ωB97X-D3(BJ) run on gaseous AsMe2(NEtMe)⁺, doublet, cation of: (ethylmethylamino)dimethylarsine finished: As-C distance (center to ligand) = 1.929 Å, As-N distance = 1.818 Å, C-As-C angle = 104 degrees, C-As-N angle = 103 degrees
ωB97X-D3(BJ) run on gaseous AsMe2(NiPr2)⁺, doublet, cation of: (diisopropylamino)dimethylarsine (remark: the ion is at best metastable) finished: As-C distance (center to ligand) = 1.936 Å, As-N distance = 1.824 Å, C-As-C angle = 101 degrees, smallest C-As-N angle = 103 degrees, largest C-As-N angle = 107 degrees